Computed values

* OH/H-terminated AlN(101̄0) (one OH on each surface Al, one H on each surface N), band of the symmetric Si-C stretch of CH3 bonded to Si (one mode per cell) at the reacting site after the step O-H* + SiMe3(NMe2) → O-SiMe3* + HNMe2, simulation cell of 0.9 nm²: DFT (PBEsol) (remark: not checked against measurements; the product may have lower forms) out-of-plane IR intensity per cell 0.0 km/mol